Simulation summary

bilayer of H-WSeTe (Se-W-Te from the bottom) in AbA CaC stacking, sites labeled bottom to top, uppercase for anions and lowercase for cations
functional: r2SCAN+rVV10
remark: not checked against measurements
relative stacking energy (AbA BcB set to zero): 6.95 meV per unit cell
electrostatic potential of the top vacuum region relative to the bottom one: 1440.7 mV
sheet density of electrons donated by the lower layer to the upper layer: 2.00 ×10¹² cm⁻²